Simulation summary

- hydroxylated α-Al2O3(0001), with 15.3 bridging OH per nm², B atom (bonded to 3 O of the surface) of the adsorbed product of the step O-H* + (O)2BCl* → (O)3B* + HCl (earlier: BCl3 binds at O-H and loses Cl as HCl, then the grafted group loses Cl as HCl to another O-H), coverage 0.73 per nm²: HSE06 ΔSCF on r2SCAN+rVV10 geometries (remark: its lab check passed, but had no case like this; the product may have lower forms) E_B(B 1s) (adsorbate-free surface E_vac = 0, calibrated to one experimental line) 196.13 eV
- amorphous SiO2 film with Mo(110) top and bottom electrodes and 1.8 × 10¹⁴ cm⁻² of extra oxygen, added B atom (bonded to 2 O at 1.39 to 1.40 Å and 3 Mo at 2.27 to 2.67 Å; 1.7 Å into the amorphous SiO2 from the electrode's outer plane) at interstitial B (1.7 Å into the amorphous SiO2 from the electrode's outer plane) in a stack: PBEsol ΔSCF on r2SCAN geometries (remark: atoms' shifts narrowly missed their lab check; one small model of the interface; the stack has a lower, rebuilt form; includes a wider rearrangement of the stack; the oxide's binding energies are probably too high) B 1s BE (vs. E_F, calibrated to one measured line) 191.07 eV
- clean NiSi(010) (Pnma setting, b the shortest axis), B atom (bonded to 3 C, and to Si and Ni of the surface) of intact adsorbed BMe3, adsorption density 0.89 nm⁻²: PBEsol ΔSCF on r2SCAN+rVV10 geometries (remark: its lab check passed, but had no case like this; the thin slab distorts; the surface is metastable, as it has a lower form) B 1s binding energy (referenced to the Fermi level, calibrated to one measured line) 189.51 eV
- bare Cu(100), B atom (bonded to 3 Cl, and to 2 Cu of the surface) of intact adsorbed BCl3, coverage 0.99 per nm²: r2SCAN ΔSCF on r2SCAN+rVV10 geometries (remark: its lab check passed, but had no case like this) B 1s binding energy (referenced to the Fermi level, calibrated to one measured line) 191.25 eV